Calculated properties

At the rev-vdW-DF2 level, cyclo[C(CH2CH3)(SiI2)CHCHCHCH]* → cyclo[C(CH2CH3)(SiI)CHCHCHCH]* + I* on the Ni/Si-terminated NiSi(010) surface (axes b < a < c) shows a r(Si···I) of the scissile bond in the transition structure of 3.87 Å, an absolute value of the transition-state imaginary frequency, frozen slab of 35 cm^-1, a net charge on the adsorbate at the saddle point (Bader partitioning) of -1.31 e and an E_ZPE(TS) − E_ZPE(IS) of -0.01 eV.

At the rev-vdW-DF2 level, the Si/Ti-terminated (131) surface of C54-structured TiSi2 containing one H-on-Si point defect at a depth of 0.5 Å (axes a < b < c, H sits at the side of the vacancy, whose formation is included) shows a vertical offset of H above the highest atoms of the clean substrate of 0.58 Å, a H displacement from the ideal lattice site of 2.24 Å, a shortest d(H–Si) of 1.63 Å, a shortest d(H–Ti) of 1.94 Å, a Bader net atomic charge Q(H) of -0.61 e and a largest shift in a host atom's position of 0.17 Å.

According to r2SCAN ΔSCF on r2SCAN+rVV10 geometries, a C atom (bonded to 3 H and N; one of 3 alike) of intact adsorbed AlH3(NMe3) on clean (111) surface of rhodium (surface coverage 1.01 nm⁻²) (remark: not checked against measurements; partly dissociated, with a bond stretched by over 18%; the hole is probably overscreened in this small cell; a charge-transfer final state, so the main line may lie higher) has a core-level C 1s binding-energy shift (relative to C bonded to 3 H and N in gaseous AlH3(NMe3), after adding the adsorbate-free surface's work function) of 0.61 eV and a final-state (screening) part of the C 1s shift (relative to C bonded to 3 H and N in gaseous AlH3(NMe3), after adding the adsorbate-free surface's work function) of -1.56 eV.

At the HSE06-D3(BJ)//r2SCAN+rVV10 level, the ligand transfer F* + Zn(CH3)2 → CH3* + ZnF(CH3), which hands CH3 to a top Hf atom (originally bonded to 6 F) on HfF4(100) surface (A = 1.52 nm² per surface cell) (remark: not checked against measurements) shows an adsorption energy of the reactant in the initial state, negative when bound of -0.78 eV, a ΔE (separated reactants → separated products) of 1.12 eV, a reaction energy from the separated reactants to the adsorbed products, before desorption of -0.75 eV and a desorption energy of the volatile product of 1.87 eV.

According to ωB97M-V//ωB97X-D3(BJ), the gas-phase ligand-exchange reaction Sn(CH3)2Cl2 + Al(CH3)3 → Sn(CH3)3Cl + Al(CH3)2Cl has an Eckart transmission coefficient for the highest-energy transition state at 100 °C of 1, an Eckart transmission coefficient for the highest-energy transition state at 200 °C of 1, an Eckart transmission coefficient for the highest-energy transition state at 300 °C of 1 and an Eckart transmission coefficient for the highest-energy transition state at 400 °C of 1.

At the LAK with a full core hole on r2SCAN geometries level, an O atom (neighbours Ga at 1.84 Å (which has 4 O), Ga at 1.86 Å (4 O), Zn at 2.13 Å (4 O), In at 2.62 Å (6 O)) in amorphous In-Ga-Zn oxide (In:Ga:Zn = 3:2:1) (defect-free, quenched sample 3, 1 eV broadening, energy scale calibrated to ZnO's measured peak) (remark: such values missed their lab check; a learned potential made the glass) shows an onset energy of the oxygen K-edge NEXAFS spectrum at the 0.25 Mb level of 532.41 eV, a normalized first moment of the O K-edge XAS spectrum over 528–548 eV of 538.70 eV, an O K-edge XAS peak position (1st of 2 peaks) of 536.3 eV and a position of the 2nd of 2 oxygen K-edge absorption peaks of 546.1 eV.

According to r2SCAN ΔSCF on r2SCAN+rVV10 geometries, a C atom (bonded to H, C and 2 Co) of intact adsorbed dicobalt hexacarbonyl tert-butylacetylene on hydroxylated (-111) surface of monoclinic ZrO2 with 4.5 bridging OH groups per nm² (surface coverage 0.75 nm⁻²) (remark: not checked against measurements; at best metastable, as a reacted form is lower) has an initial-state part of the C 1s shift (relative to C bonded to H, C and 2 Co in gaseous CCTBA) of 0.08 eV.

At the HSE06-D3(BJ)//r2SCAN+rVV10 level, the etch step (*Ge)2SiCl2 → the surface without it + SiCl2(g) (SiCl2 leaving; once the site has reacted with 1 HCl) on Si0.5Ge0.5(100)-(2×1), with one Cl on each dimer atom (at the Si that starts bonded to Cl at 2.05, Cl at 2.07, Ge at 2.40 and Ge at 2.41 Å, whose 2.41 Å bond breaks, whose 2.40 Å bond breaks, 1.22 nm² cell) (remark: r2SCAN+rVV10 missed its lab check on desorption; includes the strain of a crowded layer; one random arrangement of the alloy) shows a reaction energy E_rxn with the separated products as the final state of 2.82 eV and a desorption energy E_des of the volatile product of 0.92 eV.

At the PBE0-D3(BJ)/SMD//B3LYP-D4 level, OH⁻-induced splitting of SiH2(GeH3)-GeH3 (SiGe model cluster) at its Si–Ge bond under aqueous conditions (4 additional explicit water molecules, 1 M etchant, direct pathway without an adduct, not the lowest path found) (remark: this method missed its lab check; ωB97M-V's barriers for Ge and SiGe are far above those from measured etch rates) shows a Gibbs free energy barrier at 25 °C (largest rise from the reactants or any preceding minimum) of 60.1 kJ mol⁻¹.

At the r2SCAN on HSE06 geometries level, the hydrogen-oxygen pair (H_i–O_P) in ZB indium(III) phosphide (q = +1, S = 1/2, approximately C_3v symmetry) (remark: this charge is never the stable one) shows a N↑ − N↓ summed over all H atoms of 0.24 electrons, a N↑ − N↓ summed over all In atoms of 0.36 electrons, a N↑ − N↓ summed over all O atoms of 0.07 electrons and a N↑ − N↓ summed over all P atoms of 0.33 electrons.

According to a mean-field microkinetic model on optB88-vdW//rev-vdW-DF2 (worse than guessing on published processes), thermal atomic layer deposition of MoSi2 from MoCl4 followed by SiHCl3 and then H2 on the Mo/Si-terminated (110) surface of tetragonal MoSi2 (doses: 10 Pa for 2 s then 100 Pa for 10 s then 100 Pa for 10 s, with 5 s purges) (remark: this model missed its lab check; some by-products' volatility is assumed; no growth of MoSi2; that may be false, as this functional puts deposition too far uphill) has a net Mo GPC at 100 °C of 0.038 atoms/nm² and a net Si GPC at 100 °C of 0.076 atoms/nm².

At the r2SCAN on HSE06 geometries level, the fluorine-aluminum pair (F_O–Al_Sn) in rutile stannic oxide (charge +1, spin 1/2, about Cs symmetry, nucleus: Al with 5 O at 1.85 to 2.04 Å, part of the defect, 2.04 Å from the atom with the most spin) (remark: the isotropic part lacks core polarization) shows a ²⁷Al Fermi contact coupling A_iso of -17.0 MHz and a ²⁷Al anisotropic hyperfine constant b (A∥ = a + 2b) of 0.68 MHz.

According to HSE06 ΔSCF on r2SCAN+rVV10 geometries, an N atom (in C2H6N; bonded to 2 C, and to Si of the surface) of reacted ZrCp(NMe2)3 (split into C9H17FN2Zr (with F from the slab, with no bond to the surface) and C2H6N (on Si)) on low-cristobalite SiO2(101) with surface fluorine at an areal density of 4.9 nm⁻² (surface coverage 0.61 nm⁻²) (remark: not checked against measurements; other products may be lower) has a core-electron binding-energy shift, N 1s, relative to N bonded to 2 C and Zr in ZrCp(NMe2)3 gas, averaged over 3 such sites of 1.80 eV.

At the rev-vdW-DF2 level, the reaction W(C6H6)* + O* → W(cyclo[CCHCHCHCHCH])* + OH* on W(110) (remark: the barrier may be far too high, as the path may not begin at the reactant's lowest pose) shows a r(C···H) of the scissile bond in the transition structure of 1.64 Å, a transition-state H–O distance for the bond being formed of 1.17 Å, an absolute value of the transition-state imaginary frequency, frozen slab of 1122 cm^-1, a net charge on the adsorbate at the saddle point (Bader partitioning) of -1.08 e and an E_ZPE(TS) − E_ZPE(IS) of -0.07 eV.

According to PBEsol (partly with r2SCAN force constants) + T-matrix and Boltzmann transport, a phosphorus-for-oxygen substitution (P_O) in alpha-gallia (R-3c, no. 167) (defect charge +5, off-center P resembling an interstitial next to a vacancy, scattering by free carriers excluded, 1e20 defects per cm³, mean over crystal directions) (remark: the same calculation in r2SCAN missed its lab check on dopants that give free carriers; the defect's scattering is probably a little low) has a drop in κ_lat at T = 300 K of 39 % and a defect contribution to the thermal resistivity at 300 K of 41 m K/kW.

According to PBEsol ΔSCF on r2SCAN geometries, the yttrium-yttrium pair (Y_Al–Y_Al) in sapphire (aluminium oxide) (charge 0, atom: O with 2 Al at 1.81 to 1.94 Å and 2 Y at 2.06 to 2.22 Å, 2.1 Å from the defect) (remark: such values missed their lab check) has an O 1s BE shift vs. pristine crystal of -0.71 eV.

According to LAK on r2SCAN geometries, an O atom (bonded to 1 In and 3 Zn; 3.98 Å from the defect) at an O vacancy holding one H (charge +1; as H on metal; the missing O was bonded to 2 In and 1 Zn; nearest metals Zn at 2.0 Å, In at 2.1 Å, In at 2.5 Å, Zn at 2.8 Å and Zn at 3.2 Å) in amorphous ternary oxide containing indium and zinc in a mole ratio of 1 to 5 (remark: such values missed their lab check; a learned potential made the glass) has a ¹⁷O quadrupole coupling C_Q (eQV_zz/h) of -3.47 MHz.

At the HSE06 (relaxed in HSE06) + transition-state theory with r2SCAN prefactors level, an O vacancy in amorphous In2O3 (180-atom sample no. 6) (remark: a learned potential made the glass; not checked against measurements; corrected for the glass's own relaxation) shows a log10 of the defect diffusion coefficient in cm²/s for charge state +2 at 100 °C of -16.8.

At the DD-PBE0 on HSE06 geometries level, C on O's site next to Y on Hf's site in monoclinic HfO2 (P21/c) (charge +2, spin 1/2, on the O site with 3 Hf at a mean 2.08 Å, about C1 symmetry, nucleus: C with 2 O at 1.37 to 1.41 Å, 2 Hf at 2.30 to 2.52 Å and 1 Y at 2.66 Å, part of the defect and with the most spin) shows a ¹³C isotropic hyperfine parameter a_iso of 80.2 MHz, an anisotropic ¹³C HFC A_aniso (A∥ = A_iso + 2A_aniso) of 58.9 MHz and an integrated spin magnetization in the atom's Voronoi volume of 0.538 electrons.

According to HSE06 (partly with r2SCAN force constants) + T-matrix, Zr on B's site in cubic BAs (F-43m) (charge +1, Zr relaxed off the site) (remark: not checked against measurements; from a small supercell, whose images affect the defect strongly) has a lowest resonance frequency in phonon scattering from the phase shifts, including broad resonances of 3.4 THz.

At the ωB97M-V/SMD//B3LYP-D4 level, the aqueous cleavage of the Si-H bond of SiH(CH3)2-H (a cluster model of hydrogen-rich SiC or SiCO) by F⁻ (with 3 extra explicit water molecules and 1 M etchant, via an associative route) (remark: this method missed its lab check) shows a Gibbs free energy barrier at 25 °C (largest rise from the reactants or any preceding minimum) of 100.9 kJ mol⁻¹, a log10 of the pseudo-first-order Eyring rate constant per bond in s⁻¹ at 25 °C and 1 mol/L etchant of -4.9 and a base-10 logarithm of the second-order rate constant per bond in L/(mol·s) from the Eyring equation at 25 °C and infinite dilution of -4.9.

At the r²SCAN level, wurtzite-type Al0.75Sc0.25N with zinc substituted on 8.33% and hafnium on 8.33% of the cation sites (unstressed, one Al28Sc12Hf4Zn4N48 SQS, uniform polarity inversion across the flat-layer hexagonal state) (remark: not checked against measurements) shows a polarization switching barrier of 87.7 meV per formula unit, an energy difference between the reversed and initial states at fixed dopant positions of 5.7 meV per formula unit and a ½ΔP on switching, c-axis component of 109.3 μC/cm².

At the r2SCAN+rVV10 level, a tetragonal P4mm BaTiO3(001) ferroelectric capacitor with Pt(001) electrodes under short-circuit boundary conditions (17 cation planes thick, ending in BaO, fcc Pt strained to fit the film, abrupt single-domain model, with Ca in place of all the outermost cations at its top interface, polarized away from the top interface, reached by spontaneous reversal from the opposite polarity) (remark: the same calculation in HSE06 missed its lab check) shows a Φ_n (P pointing away from the interface) of 0.92 eV, a Schottky barrier for electrons Φ_Bn (P toward the contact) of 1.15 eV, a Schottky barrier for holes Φ_Bp (P away from the contact) of 1.31 eV and an E_F − E_V at the interface that the polarisation points towards of 1.08 eV.

At the r2SCAN+rVV10 level, the reaction PH3(g) + Cl* → PH2* + HCl(g) (exchange with a surface group; the molecule's H atom bonds to the surface group's Cl atom, and the rest of the molecule stays on the surface) at a surface In atom on otherwise clean InSb(110) (a neighbouring Sb bears H, 1.80 nm² cell) (remark: the saddle may be that of another motion) shows a d(H–Cl) at the TS (bond formed) of 1.32 Å, a R(P-H) in the transition-state geometry, bond broken of 2.98 Å, a R(In-Cl) in the transition-state geometry, bond broken of 2.91 Å and a lower-bound estimate of the transition structure's imaginary frequency of 234 cm^-1.

At the rev-vdW-DF2//r2SCAN+rVV10 level, the reaction MoCl5 → MoCl4* + Cl* (dissociative adsorption) on clean (111) surface of Pd (lateral cell area of 1.05 nm²) (remark: r2SCAN+rVV10 missed its lab check on barriers; its electronic state is in doubt) shows an activation barrier relative to the adsorbed state of 0.10 eV, an E_TS − E(separated reactants) of -3.13 eV and an E_a,rev of 0.18 eV.

According to ωB97M-V//r2SCAN+rVV10, the reaction La* + PEt3(g) → La(PEt3)* at a top La atom (originally bonded to 8 Cl) on LaCl3(10-10) surface (A = 1.96 nm² per surface cell) (remark: not checked against measurements) has a reaction energy of the ligand's uptake of -1.43 eV.

According to r²SCAN, Ag_i in a-SiCN:H ([H] = 21 at.%) (total charge +1, sample mean over the set of cells) (remark: the glass is a bond-switching model; the guest binds to a flaw of the glass in some cells) has an Ag Bader charge, initial configuration of migration of 0.53 e, an initial-state total magnetic moment for migration of 0.0 μB, a nearest-neighbour distance of Ag in the initial state of migration of 1.96 Å and a distortion energy of the amorphous matrix in the initial state of migration of -0.60 eV.

According to GGA-PBEsol, an individual Fe atom on the (10-10) surface of Ru (remark: the same calculation in r2SCAN+rVV10 missed its lab check on barriers; the saddle is unconfirmed) has a hopping barrier along the easiest diffusion direction of 0.287 eV.

At the PBEsol + harmonic transition-state theory on rescaled r2SCAN geometries and vibrations level, argon diffusing interstitially in tungsten mononitride (WN) (Pm-3m, no. 221) (lowest-energy state has Ar occupying a N site with that N displaced, Ar partial pressure 1 bar, assuming dilute solution and no compound) (remark: not checked against measurements; the lowest interstitial has a host atom off its site, which may take a high barrier to reach; in the undisturbed crystal it would dissolve less, bind to vacancies much more strongly and perhaps move faster; the small cell strains the interstitial, raising its energy; one saddle of the network is mostly a move of host atoms, with an assumed prefactor; a lower path may have been missed; reaching this path from the most stable site may cost more) shows a base-10 logarithm of the permeability in atoms per meter per second at 100 °C of -150.5, a base-10 logarithm of the permeability in atoms per meter per second at 400 °C of -76.7 and a base-10 logarithm of the permeability in atoms per meter per second at 800 °C of -42.5.

At the r²SCAN level, an In atom (bonded to 5 O; 2.41 Å from the defect) at interstitial H (charge +1; as a hydroxyl; nearest metals In at 2.4 Å, Zn at 2.5 Å, In at 2.6 Å, In at 2.7 Å and In at 3.0 Å) in amorphous In-Ga-Zn oxide (In:Ga:Zn = 5:1:6) (remark: such values missed their lab check, which had only other elements; a learned potential made the glass) shows a ¹¹⁵In nuclear quadrupole coupling constant (C_Q) of 49 MHz and an asymmetry parameter of the nuclear quadrupole interaction of 0.72.

According to DD-r2SCAN, a carbon-for-sulfur substitution (C_S) in 2H-molybdenum(IV) sulfide (spin magnetic moments of 0 and 1 μB in charge states 0 and -1, respectively) (remark: such barriers missed their lab check, and real ones can be far lower) has an activation barrier for capture of an electron at charge 0, Marcus model of 1.06 eV and an E_b (Marcus), hole capture, q = -1 of 0.35 eV.

At the harmonic transition-state theory on RPBE//rev-vdW-DF2 level, the reaction AlH3(N(CH3)3)* → AlH2(N(CH3)3)* + H* on Al-terminated RuAl(100) precovered with 2.5 (EtCp) per nm² (1.61 nm² cell) (remark: the layer rearranges into a higher form than its reference, and a lower one may exist; the search may have missed a lower arrangement of the layer; any barrier to entering the layer is left out; may be too fast, as any rise to the separated fragments isn't counted) shows a log10 of the unblocked reaction probability per gas-surface encounter at 300 °C (no blocking by the layer) of -19.8.